Computed values

Task: estimate the r2SCAN+rVV10 with PBEsol's Born charges and ε∞ result for anatase TiO2 with 4 Ta for Ti and 1 Ti vacancy in 16 formula units (lowest arrangement found, stress-free, space group P-4m2, the ideal anatase cell's axes a ≤ b, single domain at 0 K and fixed strain) (remark: this method missed its lab check; functionals disagree over twofold along one direction; functionals disagree on whether it's polar).
Answer: mean static dielectric constant ε_0 82.6, static dielectric tensor component ε_aa 112, static ε_r along b 112 and static k value in the c direction 23.3

Q: What does r2SCAN+rVV10 give for monoclinic P21/c Hf0.5Zr0.5O2 with 18.8% cation-site Lu doping and 4.69% of O sites vacant for charge compensation (zero external stress, random alloy modelled by one Hf13Zr13Lu6O61 SQS) (remark: the monoclinic phase is strongly distorted)?
A: The ε_r^S (static, mean) is 17.8, the minimum principal static dielectric constant (clamped, constant strain) is 15.8, the middle principal static relative permittivity at fixed strain is 18.0 and the highest principal static k value at fixed strain is 19.7.

Q: What does r2SCAN+rVV10 with PBEsol's Born charges and ε∞ give for a rutile cell of 16 TiO2 formula units in which 1 Al and 1 P occupy Ti sites (most stable of the configurations considered, sp. gr. P1, a ≤ b (ideal rutile axes), single domain at 0 K, cell fixed at its stress-free shape and volume) (remark: this method missed its lab check; the rutile cell can't hold a distortion that may lower it; the cell is polar, so this may be a frozen ferroelectric's response; undoped rutile TiO2 comes out much too soft)?
A: The mean static dielectric constant ε_0 is 132, the static dielectric tensor component ε_aa is 120, the static ε_r along b is 115 and the static k value in the c direction is 161.

Task: estimate the r²SCAN result for the P21/c monoclinic phase of HfO2 with Ce dopants occupying 6.25% of cation sites (in-plane lattice fixed to the polar phase's (001) plane at -1% biaxial strain, most stable orientation of this phase, one Hf30Ce2O64 special quasirandom structure) (remark: not checked against measurements).
Answer: ε_r^S (static, mean) 18.1, static ε^S_33 in the film frame, long axis along the normal and twofold axis in the plane 15.7, ⟨ε_∞⟩ 4.70, minimum principal static dielectric constant (clamped, constant strain) 15.2, middle principal static relative permittivity at fixed strain 19.2 and highest principal static k value at fixed strain 20.0

Task: estimate the HSE result for ZrO2:Al,Ti (P21/c monoclinic), Al on 12.5% and Ti on 6.25% of cation sites, compensating vacancies on 3.12% of O sites (zero external stress, random alloy modelled by one Zr26Al4Ti2O62 SQS).
Answer: ε_r^S (static, mean) 19.9, minimum principal static dielectric constant (clamped, constant strain) 16.5, middle principal static relative permittivity at fixed strain 19.4 and highest principal static k value at fixed strain 23.8

Task: estimate the r2SCAN+rVV10 result for tetragonal (P42/nmc) Hf0.75Zr0.25O2 with uncompensated vacancies on 3.12% of the O sites (stress-free, one quasi-random Hf24Zr8O62 cell) (remark: this method missed its lab check; functionals disagree widely).
Answer: ε_r^S (static, mean) 69.4, minimum principal static dielectric constant (clamped, constant strain) 17.6, middle principal static relative permittivity at fixed strain 93.8 and highest principal static k value at fixed strain 96.8

Task: estimate the r2SCAN+rVV10 result for polar orthorhombic (Pca21) Hf0.5Zr0.5O2 with Y on 6.25% of the cation sites and compensating vacancies on 1.56% of the O sites ((111)-oriented film at +2% biaxial strain, single Hf15Zr15Y2O63 special quasirandom structure) (remark: not checked against measurements).
Answer: ε_r^S (static, mean) 26.1, static dielectric constant normal to the film at fixed strain 24.7, ⟨ε_∞⟩ 4.81, ε_aa(0) at fixed strain, a being the long axis 21.2, static dielectric constant along b at fixed strain 27.2 and clamped static relative permittivity along the polar axis c 30.0

Q: What does r2SCAN+rVV10 give for tetragonal (P42/nmc) Hf0.5Zr0.5O2 with Y on 6.25% of the cation sites and F on 3.12% of the anion sites (stress-free, one quasi-random Hf15Zr15Y2O62F2 cell) (remark: this method missed its lab check)?
A: The ε_r^S (static, mean) is 47.7, the minimum principal static dielectric constant (clamped, constant strain) is 19.2, the middle principal static relative permittivity at fixed strain is 61.1 and the highest principal static k value at fixed strain is 62.8.

Task: estimate the LDA result for La/Al co-doped CaTiO3 perovskite (2 La replacing Ca and 2 Al replacing Ti per 8 f.u.) (one SQS supercell relaxed to zero stress, P1 symmetry, a_pc ≤ b_pc ≤ c_pc, monodomain, fixed-strain response at T = 0 K) (remark: the same calculation in r2SCAN+rVV10 missed its lab check; the perovskite cell's tilts and polarity may come from its cation order; the cell is polar, so this may be a frozen ferroelectric's response; r2SCAN+rVV10 overestimates undoped CaTiO3's permittivity).
Answer: mean static dielectric constant ε_0 75.4, static dielectric tensor component ε_aa 70.2, static ε_r along b 72.5 and static k value in the c direction 83.7

Task: estimate the LDA result for the RP-type layered perovskite Ba2HfO4 (film orientation: (001), biaxial strain: +2%, SG: P42/ncm, axes: ideal RP cell, a ≤ b, T: 0 K, single domain, constant strain) (remark: not checked against measurements; functionals give different space groups).
Answer: mean static dielectric constant ε_0 41.7, static k value in the film thickness direction 17.0, static dielectric tensor component ε_aa 54.1, static ε_r along b 54.1 and static k value in the c direction 17.0

Q: What does GGA-PBEsol give for polar o-HfO2 with 18.8% of the cations replaced by Sn (zero external stress, random alloy modelled by one Hf26Sn6O64 SQS)?
A: The ε_r^S (static, mean) is 22.8, the ε_aa(0) at fixed strain, a being the long axis is 19.2, the static dielectric constant along b at fixed strain is 24.3 and the clamped static relative permittivity along the polar axis c is 24.8.

Task: estimate the GGA-PBEsol result for Be/Sb co-substituted anatase TiO2 with 1 Be and 2 Sb on the Ti sublattice per 8 f.u. (stress-free P1 cell, most stable atomic arrangement found, axes from the ideal anatase lattice (a ≤ b), evaluated for a single domain at 0 K with strain clamped) (remark: the same calculation in r2SCAN+rVV10 missed its lab check).
Answer: mean static dielectric constant ε_0 29.2, static dielectric tensor component ε_aa 24.6, static ε_r along b 46.8 and static k value in the c direction 16.3

Q: What does r²SCAN give for polar orthorhombic (Pca21) Hf0.5Zr0.5O2 with Ca on 3.12% of the cation sites and compensating vacancies on 1.56% of the O sites ((111) film at +1% biaxial strain, one quasi-random Zr16Hf15CaO63 cell) (remark: not checked against measurements)?
A: The ε_r^S (static, mean) is 24.9, the static dielectric constant normal to the film at fixed strain is 24.4, the ⟨ε_∞⟩ is 4.81, the ε_aa(0) at fixed strain, a being the long axis is 21.2, the static dielectric constant along b at fixed strain is 26.6 and the clamped static relative permittivity along the polar axis c is 26.9.

Task: estimate the LDA result for polar orthorhombic (Pca21) Hf0.5Zr0.5O2 with Ca on 6.25% of the cation sites and compensating vacancies on 3.12% of the O sites ((111)-oriented film at +2% biaxial strain, single Hf15Zr15Ca2O62 special quasirandom structure) (remark: not checked against measurements).
Answer: ε_r^S (static, mean) 26.0, static dielectric constant normal to the film at fixed strain 26.1, ⟨ε_∞⟩ 5.18, ε_aa(0) at fixed strain, a being the long axis 22.0, static dielectric constant along b at fixed strain 26.9 and clamped static relative permittivity along the polar axis c 29.1

Task: estimate the r2SCAN+rVV10 result for polar orthorhombic (Pca21) Hf0.5Zr0.5O2 ((111) film at +2% biaxial strain, one quasi-random Hf16Zr16O64 cell) (remark: not checked against measurements).
Answer: ε_r^S (static, mean) 25.3, static dielectric constant normal to the film at fixed strain 23.8, ⟨ε_∞⟩ 4.89, ε_aa(0) at fixed strain, a being the long axis 21.2, static dielectric constant along b at fixed strain 27.6 and clamped static relative permittivity along the polar axis c 27.1

Q: What does r2SCAN+rVV10 give for polar orthorhombic (Pca21) HfO2 with Ba on 3.12% of the cation sites and compensating vacancies on 1.56% of the O sites ((001)-oriented film at -2% biaxial strain, single Hf31BaO63 special quasirandom structure) (remark: not checked against measurements)?
A: The ε_r^S (static, mean) is 19.8, the static dielectric constant normal to the film at fixed strain is 21.5, the ⟨ε_∞⟩ is 4.73, the ε_aa(0) at fixed strain, a being the long axis is 17.8, the static dielectric constant along b at fixed strain is 20.2 and the clamped static relative permittivity along the polar axis c is 21.5.

Q: What does r²SCAN give for monoclinic P21/c HfO2 with 12.5% cation-site Fe doping and 3.12% of O sites vacant for charge compensation (zero external stress, random alloy modelled by one Hf28Fe4O62 SQS)?
A: The ε_r^S (static, mean) is 18.1, the minimum principal static dielectric constant (clamped, constant strain) is 15.6, the middle principal static relative permittivity at fixed strain is 18.5 and the highest principal static k value at fixed strain is 20.3.

Task: estimate the r²SCAN result for polar orthorhombic (Pca21) Hf0.5Zr0.5O2 with Sr on 6.25% of the cation sites and compensating vacancies on 3.12% of the O sites ((111)-oriented film at -2% biaxial strain, single Hf15Zr15Sr2O62 special quasirandom structure) (remark: not checked against measurements).
Answer: ε_r^S (static, mean) 24.5, static dielectric constant normal to the film at fixed strain 27.1, ⟨ε_∞⟩ 4.75, ε_aa(0) at fixed strain, a being the long axis 20.6, static dielectric constant along b at fixed strain 23.6 and clamped static relative permittivity along the polar axis c 29.2

Q: What does r2SCAN+rVV10 give for polar orthorhombic (Pca21) ZrO2 with Bi on 12.5% of the cation sites and compensating vacancies on 3.12% of the O sites (zero external stress, random alloy modelled by one Zr28Bi4O62 SQS)?
A: The ε_r^S (static, mean) is 28.3, the ε_aa(0) at fixed strain, a being the long axis is 23.5, the static dielectric constant along b at fixed strain is 28.9 and the clamped static relative permittivity along the polar axis c is 32.6.

Q: What does r²SCAN give for polar o-HfO2 with 6.25% of the cations replaced by Ti ((001)-oriented film at +1% biaxial strain, single Hf30Ti2O64 special quasirandom structure) (remark: not checked against measurements)?
A: The ε_r^S (static, mean) is 25.1, the static dielectric constant normal to the film at fixed strain is 26.2, the ⟨ε_∞⟩ is 4.81, the ε_aa(0) at fixed strain, a being the long axis is 21.2, the static dielectric constant along b at fixed strain is 28.0 and the clamped static relative permittivity along the polar axis c is 26.2.

Q: What does LDA give for Al-doped rutile TiO2 with 2 Al replacing Ti and 1 O vacancy per 16 formula units (lowest arrangement found, (101) film clamped to the lattice of IrO2, space group Cm, the ideal rutile cell's axes, single domain at 0 K and fixed strain) (remark: the same calculation in r2SCAN+rVV10 missed its lab check; the rutile cell can't hold a distortion that may lower it; functionals give different space groups; for one orientation of the dopants; the cell is polar, so this may be a frozen ferroelectric's response; undoped rutile TiO2 comes out much too soft)?
A: The mean static dielectric constant ε_0 is 165, the static k value in the film thickness direction is 272, the static dielectric tensor component ε_aa is 80.7, the static ε_r along b is 67.4 and the static k value in the c direction is 348.

Task: estimate the r²SCAN result for Hf0.5Zr0.5O2 with the monoclinic P21/c structure and dual cation substitution by In (6.25%) and Ta (6.25%) (zero external stress, random alloy modelled by one Hf14Zr14In2Ta2O64 SQS).
Answer: ε_r^S (static, mean) 19.3, minimum principal static dielectric constant (clamped, constant strain) 15.8, middle principal static relative permittivity at fixed strain 20.3 and highest principal static k value at fixed strain 21.8

Q: What does GGA-PBEsol give for monoclinic P21/c Hf0.5Zr0.5O2 with 6.25% cation-site Sm doping and 1.56% of O sites vacant for charge compensation (zero external stress, random alloy modelled by one Hf15Zr15Sm2O63 SQS)?
A: The ε_r^S (static, mean) is 19.3, the minimum principal static dielectric constant (clamped, constant strain) is 16.3, the middle principal static relative permittivity at fixed strain is 19.8 and the highest principal static k value at fixed strain is 21.7.

Task: estimate the LDA result for a (101)-oriented TiO2/ZrO2 superlattice in the rutile structure (single-domain P21/c phase at 0 K, repeating sequence of 2 and 1 cation layers, strain clamped at the stress-free state, undistorted rutile axes) (remark: the same calculation in r2SCAN+rVV10 missed its lab check; the rutile cell can't hold a distortion that may lower it; undoped rutile TiO2 comes out much too soft).
Answer: mean static dielectric constant ε_0 114, static dielectric constant along the stacking direction 98.0, static dielectric tensor component ε_aa 83.8, static ε_r along b 135 and static k value in the c direction 124

Task: estimate the LDA result for a superlattice of alternating (110) layers of perovskite SrTiO3 and BaTiO3 (1 and 3 cation planes in turn, stress-free, space group Pm, pseudocubic axes a ≤ b, single domain at 0 K and fixed strain) (remark: the same calculation in r2SCAN+rVV10 missed its lab check; the cell is polar, so this may be a frozen ferroelectric's response; omits the quantum motion that keeps real SrTiO3 non-polar).
Answer: mean static dielectric constant ε_0 149, static dielectric constant along the stacking direction 141, static dielectric tensor component ε_aa 118, static ε_r along b 118 and static k value in the c direction 210

Q: What does GGA-PBEsol give for the P21/c monoclinic phase of ZrO2 with Ti dopants occupying 12.5% of cation sites (in-plane lattice fixed to the polar phase's (001) plane at +2% biaxial strain, most stable orientation of this phase, one Zr28Ti4O64 special quasirandom structure) (remark: not checked against measurements)?
A: The ε_r^S (static, mean) is 22.6, the static relative permittivity perpendicular to the film, strain fixed, long and twofold axes in-plane is 26.4, the ⟨ε_∞⟩ is 5.52, the minimum principal static dielectric constant (clamped, constant strain) is 18.1, the middle principal static relative permittivity at fixed strain is 23.0 and the highest principal static k value at fixed strain is 26.5.

Task: estimate the LDA result for HfO2 with the monoclinic P21/c structure and dual cation substitution by Al (6.25%) and Nb (6.25%) (in-plane lattice fixed to the polar phase's (001) plane at 0% biaxial strain, most stable orientation of this phase, one Hf28Al2Nb2O64 special quasirandom structure) (remark: not checked against measurements).
Answer: ε_r^S (static, mean) 18.7, static ε^S_33 in the film frame, long axis along the normal and twofold axis in the plane 15.4, ⟨ε_∞⟩ 5.08, minimum principal static dielectric constant (clamped, constant strain) 15.2, middle principal static relative permittivity at fixed strain 20.2 and highest principal static k value at fixed strain 20.5

Task: estimate the LDA result for the tetragonal P42/nmc phase of Hf0.5Zr0.5O2 with Sn on 6.25% of the cation sublattice and charge-uncompensated vacancies on 1.56% of the O sublattice (zero external stress, random alloy modelled by one Hf15Zr15Sn2O63 SQS) (remark: the same calculation in r2SCAN+rVV10 missed its lab check).
Answer: ε_r^S (static, mean) 48.1, minimum principal static dielectric constant (clamped, constant strain) 20.3, middle principal static relative permittivity at fixed strain 57.9 and highest principal static k value at fixed strain 66.2

Task: estimate the r²SCAN result for polar orthorhombic (Pca21) Hf0.5Zr0.5O2 with Dy on 18.8% of the cation sites and compensating vacancies on 4.69% of the O sites (zero external stress, random alloy modelled by one Hf13Zr13Dy6O61 SQS) (remark: the polar phase is strongly distorted; a more distorted form of the stress-free polar phase is lower).
Answer: ε_r^S (static, mean) 25.4, ε_aa(0) at fixed strain, a being the long axis 21.8, static dielectric constant along b at fixed strain 24.8 and clamped static relative permittivity along the polar axis c 29.7

Task: estimate the LDA result for Hf0.5Zr0.5O2 with the monoclinic P21/c structure and dual cation substitution by Y (9.38%) and P (9.38%) (zero external stress, random alloy modelled by one Hf13Zr13Y3P3O64 SQS) (remark: a more distorted form of the stress-free monoclinic phase is lower).
Answer: ε_r^S (static, mean) 19.1, minimum principal static dielectric constant (clamped, constant strain) 16.3, middle principal static relative permittivity at fixed strain 17.6 and highest principal static k value at fixed strain 23.2

Q: What does LDA give for Ta/N co-doped SrTiO3 perovskite (1 Ta replacing Ti and 1 N replacing O per 4 f.u.) (most favorable arrangement found, cell and ions relaxed, space group P4, pseudo-cubic axes with a ≤ b ≤ c, monodomain fixed-strain response at 0 K) (remark: the same calculation in r2SCAN+rVV10 missed its lab check; the cell is polar, so this may be a frozen ferroelectric's response; omits the quantum motion that keeps real SrTiO3 non-polar)?
A: The mean static dielectric constant ε_0 is 153, the static dielectric tensor component ε_aa is 178, the static ε_r along b is 178 and the static k value in the c direction is 103.

Q: What does GGA-PBEsol give for anatase TiO2 ((112) film at +0.5% biaxial strain, space group C2/c, the ideal anatase cell's axes a ≤ b, single domain at 0 K and fixed strain) (remark: the same calculation in r2SCAN+rVV10 missed its lab check)?
A: The mean static dielectric constant ε_0 is 53.2, the static k value in the film thickness direction is 54.2, the static dielectric tensor component ε_aa is 64.9, the static ε_r along b is 64.9 and the static k value in the c direction is 30.0.